First-principles data

crystal & symmetry & system & method & remark & result \\
\hline
dissociation of adsorbed CH$_2$NH$_2$ into adsorbed CH$_2$NH and H on Mo/N-terminated β-Mo$_2$N(001) & - & - & harmonic transition-state theory on r²SCAN+rVV10//rev-vdW-DF2 & the same calculation in rev-vdW-DF2 missed its lab check on barriers & log10 of the reverse rate constant in s⁻¹ at 300 °C, per site at unit coverages -1.2 \\
neutral O atom interacting with a neutral Sb atom in vacuum & - & lowest state found, E(AB) − E(A) − E(B) & scalar-relativistic CCSD(T) & not checked against measurements & energy relative to the separated atoms at R = 0.2 Å 7608.0 eV; energy relative to the separated atoms at R = 0.25 Å 4694.4 eV; energy relative to the separated atoms at R = 0.3 Å 3083.3 eV; energy relative to the separated atoms at R = 0.35 Å 2143.3 eV; energy relative to the separated atoms at R = 0.4 Å 1548.8 eV; energy relative to the separated atoms at R = 0.45 Å 1134.3 eV \\
MoC & P$\bar{6}$m2 & Co in an interstitial position & PBEsol on r²SCAN geometries & not checked against measurements & solution energy of Co relative to bulk Co 5.09 eV \\
Ge-I & - & substitutional S dopant adjacent to a substitutional Sb dopant, trigonal C_3v center with net charge +1, cell parameters taken from experiment & DFT-r2SCAN & - & mean bond length d_S–Ge from the defect S to its 3 nearest Ge atoms (64-atom host supercell, 1×1×1 k-mesh) 2.391 Å; total magnetic moment (spin contribution) 0 μB \\
reaction between adsorbed cyclo[C(C(C)(CH$_2$))CCC(CH$_3$)(O)CHCH] and adsorbed O that yields adsorbed cyclo[C(C(C)(CH))CCC(CH$_3$)(O)CHCH] and OH on Ru(10$\bar{1}$1) & - & - & r²SCAN+rVV10//rev-vdW-DF2 & the same calculation in rev-vdW-DF2 missed its lab check & barrier height from the separately adsorbed reactants 1.87 eV \\
gas-phase reaction TiCl(OH)3 → TiCl(OH)2 + OH & - & - & r²SCAN-D4//PBE0-D3(BJ) & not checked against measurements & BDE_298 451.8 kJ mol⁻¹ \\
orthorhombic Cu$_3$Ge & - & with lattice parameters ordered a < b & r²SCAN + Boltzmann transport & this method missed its lab check & phonon-limited electron mean free path at 295 K along the a axis, calculated as ρλ divided by the phonon-limited resistivity 14.0 nm; b-axis electron mean free path at 295 K, ρλ/ρ$_{ph}$ 12.3 nm; electron mean free path λ along c at 295 K, from the ρλ product and the phonon-limited resistivity 12.0 nm; λ$_e$ along a (current-weighted, T = 295 K) 14.6 nm; electron mean free path along [010], weighted by contribution to the current, at 295 K 12.8 nm; current-weighted electron MFP along c at 295 K 12.6 nm \\
aqueous cleavage of the Si-O bond of SiF2-O in the ring SiF2O(SiH2O)3 (a cluster model of SiO2) by F⁻ & - & microsolvated by 3 extra waters, 1 mol/L etchant, associative route & PBE0-D3(BJ)/SMD//B3LYP-D4 & this method missed its lab check & Gibbs free energy barrier at 25 °C (largest rise from the reactants or any preceding minimum) 48.3 kJ mol⁻¹; log10 of the Eyring rate constant per bond (s⁻¹) at 25 °C and 1 M etchant 4.3 \\
TiI3* dissociation to TiI2* + I* on the TiN(100) surface exposing both N and Ti & - & - & rev-vdW-DF2 & this method missed its lab check; the saddle has no imaginary mode on a rigid slab & activation energy (E$_a$) relative to the adsorbed reactant state 0.61 eV \\
a-SiO$_2$ (4.1 OH/nm²) & - & dichlorodimethylsilane adsorbed, 1.45 nm² of surface per supercell & r²SCAN+rVV10 & one patch of a glass that a learned potential made; the slab has a lower form & adsorption-induced dipole moment per cell, positive if its positive end points away from the surface 0.04 e Å; zero-point energy (ZPE) contribution to the adsorption energy 0.01 eV; harmonic adsorption entropy at 250 °C and 1 bar -157 J/(mol K) \\
SrAg2Ge2 & I4/mmm & r2SCAN structure & r²SCAN+SOC & - & average Fermi velocity 9.09 ×10⁵ m/s \\
a free-standing (112) film of 8 cation layers cut from tetragonal (P42/nmc) ZrO2 & - & indexed on a 3.6 × 3.6 × 5.2 Å cell, with 5 H2O taken up on each face per 37 Å² cell & LDA on r²SCAN+rVV10 geometries & not checked against measurements; it may have no barrier to the lower form; only metastable & relative energy ΔE taking the bulk m-phase (P21/c) and isolated H$_2$O at 0 K as zero -346.3 meV per cation \\